Simulation summary

Q: What does DFT-PBE give for a freestanding sheet of Cl4PbSn?
A: The ionisation energy is 6.83 eV.

Q: What does DFT (LDA) give for Fe2NiPt in Cmmm, orthorhombic?
A: The total magnetic moment per atom is 1.58 μB/atom.